DFT results

* TiAlN2 in I41/amd, Ag migration by the vacancy mechanism, an ordered alloy, on N's site, paired with a vacancy of N: PBEsol on r2SCAN geometries (remark: the same calculation in r2SCAN missed its lab check) Q at fixed vacancy concentration 2.51 eV
* wz-Al₀.₈₃Sc₀.₁₇N with a cation-site Lu concentration of 2.08%, stress-free, one quasi-random Al39Sc8LuN48 cell, uniform polarization reversal through the layered hexagonal structure: DFT (LDA) (remark: the same calculation in r2SCAN+rVV10 missed its lab check; real films switch at far lower fields) homogeneous-switching coercive field from the path's steepest slope, forward 16.7 MV/cm, intrinsic coercive field from max. dE/dP along the path, backward switching 16.8 MV/cm
* solution equilibrium [Bi(H₂O)₈]^3+ + C₃H₃N₂^- <=> [Bi(C₃H₄N₂)(OH)(H₂O)₅]^2+ + 2 H₂O with water as the solvent, ligand, in any protonation state: imidazole: DLPNO-CCSD(T)/CBS//B3LYP-D4 plus ωB97M-V/SMD solvation with no outer waters (remark: the same calculation in ωB97M-V/SMD missed its lab check; the method's mean absolute error on like measurements is 9.5 log units) log K for binding at 25 °C 24.4
* oxygen-deficient, aluminum-doped ZrO₂ in the tetragonal P42/nmc structure (compensating vacancies on 1.56% of O sites, dopants on 6.25% of cation sites and filling one by one the adjacent cation layers stacked along b of the polar cell), stress-free, Zr30Al2O63 cell: r2SCAN+rVV10 mean Bader net atomic charge on aluminum 2.58 e, mean Bader net atomic charge on zirconium 2.70 e, mean Bader net atomic charge on oxygen -1.37 e
* interstitial proton attached to O at the 180° domain wall lying in the (100) plane of the polar o-phase (Pca2₁) of HfO₂, with the tetragonal pattern reversed and the polar layers in register, charge +1, defect at (0.25, 0.25, 0.25) of the non-polar parent's cell, 4-fold O site, one defect per 51 Å² of wall, wall moving with oxygen crossing the cation plane: r2SCAN on r2SCAN+rVV10 geometries (remark: not checked against measurements) energy barrier for moving the defect-free domain wall over the same wall area 0.090 eV
* CH₃OH(a) → CH₃(a) + OH(a) on the rhodium (211) surface: harmonic transition-state theory on optB88-vdW//rev-vdW-DF2 (remark: the same calculation in rev-vdW-DF2 missed its lab check on barriers; a lower path, on which other bonds change too, may exist) log10 of the forward rate coefficient in s⁻¹ at 200 °C -0.5, log10 of the forward rate coefficient in s⁻¹ at 300 °C 1.8, log10 of the forward rate coefficient in s⁻¹ at 400 °C 3.5, log10 of the reverse reaction rate per site in s⁻¹ at unit coverages and 300 °C -6.1, log10 of the reactive uptake coefficient per gas-surface collision at T = 300 °C -6.9
* gaseous Ir(O2CH)3⁻, doublet, anion of: tris(formato)iridium: ωB97X-D3(BJ) Hirshfeld charge q(Ir) 0.29 e, least positive Hirshfeld charge on one formato ligand -0.48 e, most positive Hirshfeld charge on one formato ligand -0.34 e, Hirshfeld spin on Ir 0.91, lowest Hirshfeld spin population on one formato ligand 0.01, highest Hirshfeld spin population on one formato ligand 0.04
* TiN(001)/m-ZrO₂(010)/TiN(001) stack with 5.5 extra O atoms per nm², N atom (bonded to 5 Ti at 2.01 to 2.40 Å and 1 La at 3.01 Å; bonded to the added La; in the electrode's outer plane) at La on Zr's site (2.8 Å into the monoclinic ZrO2(010) from the electrode's outer plane) in a stack: PBEsol ΔSCF on r2SCAN geometries (remark: atoms' shifts narrowly missed their lab check; one small model of the interface; includes a wider rearrangement of the stack) N 1s binding energy shift with respect to the same atom without the defect 0.00 eV, N 1s ΔBE, initial-state part (with defect minus without, same atom) 0.06 eV, final-state (screening) contribution to the N 1s binding energy shift relative to the same atom in the defect-free structure -0.06 eV
* the gas-phase dissociation GaCl3(OMe2)⁺ → GaCl3 + Me2O⁺: ωB97M-V//ωB97X-D3(BJ) (remark: not checked against measurements) ΔE_diss(0 K) 0.60 eV
* fluorinated monoclinic ZrO₂(1̄11) surface at a F coverage of 18.0 nm⁻², reaction Zr* + 4 F* + C2H6(g) → Zr vacancy + ZrF3(C2H5)(g) + HF(g) at a top Zr atom (originally bonded to already come out onto the surface, 6.4 Å from its site, and has 6 F), in a rebuilt form of the surface, 1.33 nm² cell: ωB97M-V//r2SCAN+rVV10 (remark: r2SCAN+rVV10 missed its lab check on which materials etch; the surface has many rebuilt forms, and lower ones may exist; the surface is metastable, as it has a lower form) overall energy of reaction per atom etched 4.95 eV
* bare W(110) surface, full inhibitor layer of hexafluoroacetylacetone (enol) (bound by Hhfac → C5HO2F6* + ½ H2), 1.48 nm² cell, 2.0 molecules per nm²: rev-vdW-DF2//r2SCAN+rVV10 (remark: r2SCAN+rVV10 missed its lab check on layers' densities and losses) average reaction energy per molecule -3.72 eV, ΔEr of re-attaching the weakest-held molecule -3.68 eV
* amorphous InGaO_x (In/Ga = 3/1), O atom (bonded to 3 In and 1 Ga; 2.55 Å from the defect) at interstitial H (charge -1; as H on metal; nearest metals In at 1.8 Å, In at 2.0 Å, Ga at 2.4 Å, In at 2.9 Å and In at 3.5 Å): HSE06 on r2SCAN geometries (remark: such values missed their lab check; a learned potential made the glass; usually not the lowest form at this charge; includes a lasting rearrangement of the glass; the sign means little, as η is near 1) ¹⁷O quadrupole coupling C_Q (eQV_zz/h) -4.08 MHz
* gas-phase dissociative electron attachment e⁻ + Co(CO)2(NO)(NCMe) → Co(CO)2(NO)⁻ + MeCN, NCMe: acetonitrile: PBE0-D3(BJ)//ωB97X-D3(BJ) (remark: not checked against measurements) thermochemical threshold Eth(0 K) -0.80 eV
* MgO in Fm3̄m, interstitial hydrogen atom, charge 0, spin 1/2, about Td symmetry, nucleus: O with 1 H at 1.93 Å and 6 Mg at 2.06 to 2.19 Å, 1.93 Å from the atom with the most spin, mean of 4 alike: DD-PBE0 on HSE06 geometries (remark: this charge is never the stable one) isotropic hyperfine interaction with the oxygen-17 nucleus -88.3 MHz, A_dip(¹⁷O) (A∥ = A_iso + 2A_dip) -19.0 MHz, eQV_zz/h at the ¹⁷O nucleus -0.32 MHz, net unpaired spin inside the atomic Voronoi polyhedron 0.111 electrons
* unsaturated bond on a Ga atom bonded to three As atoms, close to the interface of Al₂O₃ on In₀.₅Ga₀.₅As(110), 1.1 Å into the In0.5Ga0.5As from interface 1, the upper (110) face of In0.5Ga0.5As against Al2O3: DFT (r2SCAN) (remark: one site in one model; one charge is only metastable; a charge may be bound only by the small cell; the same calculation in HSE06 failed its lab check on Si and SiC) (+1/-1) charge transition level above the VBM of In₀.₅Ga₀.₅As 0.68 eV, (0/-1) charge transition level above the VBM of In₀.₅Ga₀.₅As 0.64 eV
* reaction Cu(hfac)2* → Cu(CF3C(O)CC(CF3)O)(hfac)* + H* on Cu(111), hfac: hexafluoroacetylacetonate: optB88-vdW//rev-vdW-DF2 (remark: the same calculation in rev-vdW-DF2 missed its lab check; the barrier may be too low, as DFT didn't follow the whole path) ETS − EIS, with the adsorbed reactant as initial state 1.32 eV, apparent activation energy relative to the gas-phase reactant -0.72 eV